First-principles data

LDA gives wurtzite-type AlN with zinc substituted on 8.33% and zirconium on 8.33% of the cation sites ((0001) layer biaxially strained by -2%, one Al$_{40}$Zn$_4$Zr$_4$N$_{48}$ quasirandom cell, no configurational averaging) (remark: not checked against measurements) a stiffened longitudinal acoustic velocity along c of 9.89 km s⁻¹.

rev-vdW-DF2 predicts that Rh(100) with one top-layer Rh atom replaced by As (remark: this method missed its lab check on pure metals) has an E$_{subst}$ for As replacing Rh, with μ(As) = E(AsH$_3$, gas) − (3/2)E(H$_2$, gas) and μ(Rh) = E(solid Rh) per atom of -2.46 eV and an energy of segregation from the corresponding site 3.7 Å deep to this site (negative if favorable) of -1.65 eV.

ωB97M-V//ωB97X-D3(BJ) gives the gas-phase reaction MoF6 + cyclo[CH2SiH2CH2SiH2] → Mo(CH2SiH2CH2SiH2F)F5 (second reactant: a molecular model of a carbosilane ring of two Si; surface modeled: a low-k organosilicate) (remark: not checked against measurements) a singlet TS enthalpy relative to isolated reactants (T = 298 K) of 121.8 kJ mol⁻¹.

B2GP-PLYP-D3(BJ)//ωB97X-D3(BJ) predicts that gaseous IrO (name: iridium monoxide) (remark: not checked against measurements; includes a large, rough spin-orbit shift) has a vertical detachment energy (VDE) of the anion of 2.01 eV.

HSE06 on r2SCAN geometries gives an O atom (bonded to 1 In and 3 Zn; 3.41 Å from the defect) at interstitial H (charge +1; as a hydroxyl; nearest metals Zn at 2.5 Å, Zn at 2.5 Å, Zn at 2.5 Å, Zn at 2.6 Å and Zn at 2.7 Å) in a-In-Zn-O (cation ratio In:Zn = 1:5) (remark: such values missed their lab check; a learned potential made the glass) a nuclear quadrupole coupling constant C_Q of ¹⁷O of -2.57 MHz.

HSE06 predicts that ZrO$_2$:Fe (18.8 cat%) in the monoclinic P21/c phase with compensating V_O on 4.69% of sites (fully relaxed Zr$_{26}$Fe$_6$O$_{61}$ supercell, one special quasi-random structure) (remark: an electronic state is unsure) has a mean static dielectric constant at fixed strain of 19.2, a lowest eigenvalue of the clamped static dielectric tensor of 17.0, an intermediate principal static dielectric constant at constant strain of 20.1 and a largest eigenvalue of the static dielectric tensor at fixed strain of 20.5.

r2SCAN+rVV10 gives monoclinic (P21/c) ZrO2 with Al on 12.5% of the cation sites and Nb on 12.5% of the cation sites (stress-free, one quasi-random Zr24Al4Nb4O64 cell) an ECN(Al) of 5.2, an average bond length of Al of 1.920 Å, an ECN(Zr) of 6.5, an average bond length of Zr of 2.127 Å, an ECN(Nb) of 6.1 and an average bond length of Nb of 2.021 Å.

optB88-vdW//rev-vdW-DF2 gives Mo(110) with adsorbed CHCHCHCHCHO (remark: the same calculation in rev-vdW-DF2 missed its lab check) a formation energy relative to CH$_4$(g), H$_2$O(g) and H$_2$(g) of 2.96 eV.

r2SCAN+rVV10 predicts that one Pb atom on free-standing pristine monolayer GaSe (where it lands, in a periodic sheet of 64 atoms) has a highest occupied level relative to vacuum on the atom side of -4.20 eV and a lowest unoccupied level relative to vacuum on the atom side of -3.51 eV.

transition-state theory on r2SCAN+rVV10 gives tricarbonyl(trimethylenemethane)ruthenium adsorbed on a full inhibitor layer of acetic acid (bound by AcOH + OH* → C2H3O2* + H2O; 3.4 per nm²), less one molecule per cell, on amorphous SiO$_2$ film surface with an areal OH density of 4.1/nm² (surface cell area 1.45 nm², p = 10 Pa) (remark: not checked against measurements; one patch of a glass that a learned potential made; the slab has a lower form; with estimated vibrations) a log10 of the fractional coverage of physisorbed or chemisorbed intact molecules in equilibrium with the gas at 250 °C, not counting reactions of -8.2.

ωB97M-V//ωB97X-D3(BJ) predicts that the gas-phase dissociation GeCl2(PMe3)⁺ → GeCl(PMe3) + Cl⁺ (remark: not checked against measurements) has a ΔE of dissociation at 0 K of 9.20 eV.

B2GP-PLYP-D3(BJ)//ωB97X-D3(BJ) gives the gas-phase ion-pair formation e⁻ + MoF5(OH) → MoF4(OH)⁺ + F⁻ + e⁻ (remark: not checked against measurements; a structure keeps a stray imaginary mode) a thermodynamic threshold energy at 0 K of 9.62 eV.

r2SCAN + Kubo-Greenwood on PBEsol geometries predicts that randomly placed Ti vacancies in TiAl in P4/mmm (11.8 per 100 lattice sites, or 24% of the Ti sites, atoms at rest, averaged over directions) (remark: not checked against measurements; the lattice partly rebuilt itself on relaxing; a cell changed shape, which a film might not allow; not fully relaxed) has a ρ$_{res}$ of 208 micro-ohm cm and a concentration-normalised residual resistivity of the defects of 18 μΩ cm per % of sites.

DD-RSH-CAM gives substitutional beryllium in diamond-cubic Ge a nearest-neighbour distance d$_{NN}$ of Be (neighbour: Ge), charge -2 of 2.23 Å and a Be displacement from the ideal lattice site, charge state -2 of 0.08 Å.

DD-PBE0 + transition-state theory with r2SCAN prefactors gives oxygen vacancy in amorphous mixed Ga–Zn oxide, metal ratio Ga:Zn = 1:1 (N = 162 atoms, sample 3) (remark: a learned potential made the glass; not checked against measurements) a log10 of the defect diffusivity in cm²/s, charge +2, 100 °C of -22.2, a log10 of the defect diffusivity in cm²/s, charge +2, 200 °C of -17.4, a log10 of the defect diffusivity in cm²/s, charge +2, 300 °C of -14.3 and a log10 of the defect diffusivity in cm²/s, charge +2, 400 °C of -12.2.

GGA-PBEsol gives Gd-doped wurtzite AlN with Gd on 16.7% of cation sites (zero stress, single Al$_{40}$Gd$_8$N$_{48}$ SQS, homogeneous polarization switching via the nonpolar h-BN-like phase) (remark: not checked against measurements) a ferroelectric switching energy barrier of 217.8 meV per formula unit and an E$_{reversed}$ − E$_{initial}$ (dopants fixed in place) of 6.2 meV per formula unit.

r2SCAN-D4//ωB97X-D3(BJ) predicts that the reaction H$_2$SO$_4$(g) → HOSO$_3$(g) + H(g) (parent molecule: sulfuric acid) (remark: not checked against measurements) has a bond cleavage energy at 0 K of 4.24 eV.

r2SCAN-D4//PBE0-D3(BJ) predicts that the gas-phase reaction Hf(OMe)4 + NH3 → Hf(NH2)(OMe)3 + MeOH (remark: not checked against measurements; the saddle lies below the separated products; the barrier from the reactants' complex may be much higher) has an enthalpy of activation, ΔH‡, at T = 298 K for a single step, with separated reactants as the zero of enthalpy of 27.7 kJ mol⁻¹.

RPBE on rescaled r2SCAN geometries gives the O–vacancy complex in hexagonal Ru in No. 194 (equilibrium vacancies, 1 bar H$_2$O + 1 bar H$_2$, compound formation excluded) (remark: not checked against measurements) a log10 of the oxygen solubility (atoms per host atom) at 100 °C of -54.5, a log10 of the oxygen solubility (atoms per host atom) at 400 °C of -31.1 and a log10 of the oxygen solubility (atoms per host atom) at 800 °C of -20.0.

r2SCAN-D4//ωB97X-D3(BJ) gives the gas-phase dissociative ionization e⁻ + SiMe2(OSiMe3) → SiMe(OSiMe3) + CH3⁺ + 2 e⁻ (remark: not checked against measurements) a thermodynamic threshold energy at 0 K of 12.57 eV.

DD-r2SCAN gives a pair made of a fluorine substitutional on oxygen and a silicon substitutional on hafnium in o-HfO$_2$ in No. 29 (energetically preferred configuration in each charge state) (remark: not checked against measurements) a lowest of the three principal elastic dipole components, charge -1, Fermi level pinned to the VBM (positive = lattice dilation) of 9.7 eV, a middle eigenvalue of the elastic dipole tensor, charge state -1, E$_F$ at the valence band maximum (positive for lattice expansion) of 12.9 eV and a maximum principal elastic dipole, charge -1, E$_F$ − E$_{VBM}$ = 0 (positive for expansion) of 19.0 eV.

CCSD(T)//ωB97X-D3(BJ) gives the gas-phase conversion of MoO$_2$Cl$_2$ to MoO$_2$(SiCl$_3$)Cl via silylation by SiHCl$_3$ with release of HCl (remark: not checked against measurements; its basis overbinds saddles with such heavy atoms, so the barrier is probably too low) a singlet TS enthalpy relative to isolated reactants (T = 298 K) of 173.5 kJ mol⁻¹.

PBE0-D3(BJ) gives the gas-phase reaction GeH3(CF3) → GeH2 + CHF3 (remark: the same calculation in ωB97M-V missed its lab check) a one-step activation enthalpy at 298 K of 244.4 kJ mol⁻¹ and a one-step entropy change on activation at 298 K and 1 bar of 11 J/(mol K).

GGA-PBEsol predicts that HfO$_2$:Al (Pca2₁, 6.25% cation-site substitution, 1.56% of O sites vacant for charge balance) (biaxially strained (-1%) (111) film, one Hf$_{30}$Al$_2$O$_{63}$ special quasi-random supercell, monodomain state, direction 1 the long axis and direction 3 the polar axis, with P measured from fluorite) (remark: not checked against measurements) has an e$_{33}$ of -1.45 C/m2, an e$_{31}$ of -1.21 C/m2, an e$_{32}$ of -1.59 C/m2, an e$_{15}$ of -0.21 C/m2 and an e$_{24}$ of 0.86 C/m2.